Computed values

r²SCAN predicts that the (010) face of Y-Cu-Ga compound Y2Cu2Ga (space group C2/c) (8.1-Å-thick slab) has an electronic DOS in a window of about ±0.2 eV centered on the Fermi energy of 0.778 states/eV per atom. DFT-LDA gives the (001) face of Cr-Ni compound CrNi2 (space group I4/mmm) (16.0-Å-thick slab) an electronic DOS in a window of about ±0.2 eV centered on the Fermi energy of 1.122 states/eV per atom. GGA-PBEsol gives the scandium tin nitride Sc2SnN (space group R-3m) an electronic DOS in a window of about ±0.2 eV centered on the Fermi energy of 0.271 states/eV per atom, an avg. Fermi velocity v_F of 5.590 10⁵ m/s, a Voigt–Reuss–Hill shear modulus of 74.40 GPa, an E_Hill of 183.8 GPa, an elastic constant C11 of 233.2 GPa and an elastic constant C12 of 64.01 GPa. HSE gives L12 Ir3U an electronic DOS in a window of about ±0.2 eV centered on the Fermi energy of 0.702 states/eV per atom and an avg. Fermi velocity v_F of 3.583 10⁵ m/s. N12 predicts that the (11-20) face of tantalum niobium tungsten carbide Ta2NbWC4 (space group R3m) (7.8-Å-thick slab) has an electronic DOS in a window of about ±0.2 eV centered on the Fermi energy of 0.428 states/eV per atom. optPBE-vdW gives a (10-10) film of Zr6VGa2 (about 13 Å thick (on the ordered crystal's own axes)) an electronic DOS in a window of about ±0.2 eV centered on the Fermi energy of 1.106 states/eV per atom. GGA-PBEsol gives the (100) surface of WRh4Pt4 (space group I4/mmm) (8.2 Å film) an electronic DOS in a window of about ±0.2 eV centered on the Fermi energy of 1.541 states/eV per atom. r²SCAN gives a sheet of zirconium titanium tin selenide ZrTi2SnSe8 (space group C2/m) (thickness of 2 layers) (remark: doubtful: the cells may differ in a second way, such as a distortion that only some of them made, so their differences needn't come from the stated change) an electronic DOS in a window of about ±0.2 eV centered on the Fermi energy of 0.103 states/eV per atom. HISS predicts that the (100) surface of U2Fe2Sn (space group P4/mbm) (10.8 Å film) has an electronic DOS in a window of about ±0.2 eV centered on the Fermi energy of 0.597 states/eV per atom. v2-sregTM gives a (111) film of Pd6Zn2B (about 9 Å thick (on the ordered crystal's own axes), with Rh for the outermost Pd) an electronic DOS in a window of about ±0.2 eV centered on the Fermi energy of 0.978 states/eV per atom. HISS gives Al3CoCu2Sc2Zr (space group Amm2) an electronic DOS in a window of about ±0.2 eV centered on the Fermi energy of 0.639 states/eV per atom. r²SCAN gives La3AuAg3 (space group Imm2) an electronic DOS in a window of about ±0.2 eV centered on the Fermi energy of 0.859 states/eV per atom. BEEF-vdW gives the (100) face of Ba-Sr-Pd compound Ba2Sr3Pd (space group Immm) (8.8-Å-thick slab) an electronic DOS in a window of about ±0.2 eV centered on the Fermi energy of 1.022 states/eV per atom. r²SCAN predicts that a (110) film of CaLa4Au5 (about 10 Å thick ({110} on the underlying cubic axes), with Y for the outermost Ca) has an electronic DOS in a window of about ±0.2 eV centered on the Fermi energy of 0.811 states/eV per atom. HISS gives the (110) face of Hf-Au-Cu compound Hf2Au3Cu (space group P4mm) (7.4-Å-thick slab) an electronic DOS in a window of about ±0.2 eV centered on the Fermi energy of 0.360 states/eV per atom. r²SCAN gives the (10-10) face of gold tin antimonide AuSn2Sb (space group R-3m) (7.3-Å-thick slab) (remark: doubtful) an electronic DOS in a window of about ±0.2 eV centered on the Fermi energy of 0.290 states/eV per atom. HSE predicts that the Zr-Al compound Zr2Al3 (space group Fdd2) has an electronic DOS in a window of about ±0.2 eV centered on the Fermi energy of 0.416 states/eV per atom. HSE predicts that the Ru-Co compound Ru2Co3 (space group C2/m) has an electronic DOS in a window of about ±0.2 eV centered on the Fermi energy of 0.447 states/eV per atom, a DOS spin polarization near E_F of -27.15 % and a maximum site-projected spin moment of 2.174 μB. r²SCAN+SOC gives the (110) face of Mg-Pt-Ag-Ga compound MgPtAgGa (space group F-43m) (8.9-Å-thick slab) an electronic DOS in a window of about ±0.2 eV centered on the Fermi energy of 0.345 states/eV per atom. GGA-PBEsol predicts that the (010) face of Ti-Nb-Mo compound Ti2NbMo3 (space group Amm2) (4.4-Å-thick slab) (remark: doubtful) has an electronic DOS in a window of about ±0.2 eV centered on the Fermi energy of 1.323 states/eV per atom. r²SCAN predicts that the magnesium rhodium antimonide MgRhSb (space group F-43m) has an electronic DOS in a window of about ±0.2 eV centered on the Fermi energy of 0.555 states/eV per atom and an avg. Fermi velocity v_F of 7.585 10⁵ m/s. rev-vdW-DF2 predicts that the W-Ag compound W7Ag (space group Cmmm) has an electronic DOS in a window of about ±0.2 eV centered on the Fermi energy of 0.494 states/eV per atom. r²SCAN gives the (111) face of platinum germanide PtGe2 (space group Fm-3m) (10.4-Å-thick slab) an electronic DOS in a window of about ±0.2 eV centered on the Fermi energy of 0.367 states/eV per atom. optPBE-vdW predicts that the niobium telluride Nb2Te3 (space group P2_1/m) has an electronic DOS in a window of about ±0.2 eV centered on the Fermi energy of 0.523 states/eV per atom. HSE predicts that the (101) surface of Ti5WRu4 (space group P4/mmm) (9.0 Å film) has an electronic DOS in a window of about ±0.2 eV centered on the Fermi energy of 0.362 states/eV per atom. r²SCAN predicts that Hf5Bi4 (space group I4/m) has an electronic DOS in a window of about ±0.2 eV centered on the Fermi energy of 0.942 states/eV per atom. BEEF-vdW gives the (001) face of Pd-Ag compound PdAg2 (space group Pnma) (9.1-Å-thick slab) an electronic DOS in a window of about ±0.2 eV centered on the Fermi energy of 0.330 states/eV per atom. HSE predicts that the (001) face of Ti-Rh compound Ti2Rh (space group I4/mmm) (14.5-Å-thick slab) has an electronic DOS in a window of about ±0.2 eV centered on the Fermi energy of 0.803 states/eV per atom. GGA-PBEsol gives the (010) face of Ru-Co-Ni compound Ru2Co3Ni2 (space group Cm) (7.1-Å-thick slab) an electronic DOS in a window of about ±0.2 eV centered on the Fermi energy of 1.573 states/eV per atom, a DOS spin polarization near E_F of -16.42 % and a maximum site-projected spin moment of 1.645 μB. DFT-LDA gives CaRuB (space group P4/nmm) an electronic DOS in a window of about ±0.2 eV centered on the Fermi energy of 0.555 states/eV per atom. SOGGA gives the (10-11) face of Pt-Ag compound Pt3Ag2 (space group P-3m1) (9.4-Å-thick slab) an electronic DOS in a window of about ±0.2 eV centered on the Fermi energy of 0.879 states/eV per atom. AM05 predicts that the (100) surface of Ba2O (space group P4/nmm) (10.1 Å film) (remark: doubtful) has an electronic DOS in a window of about ±0.2 eV centered on the Fermi energy of 0.857 states/eV per atom.